Computed values

monoclinic Cl6 Er1 Na3 [P2$_1$/c], (010) face, 3.6 Å thin film; HISS; maximum spin magnetic moment on a single atom 2.972 Bohr magnetons
monoclinic nickel tungsten oxide [P2/c], Al-for-W substitution, doped with 12.5% aluminum; r2SCAN (remark: not the ground state); maximum spin magnetic moment on a single atom 1.736 Bohr magnetons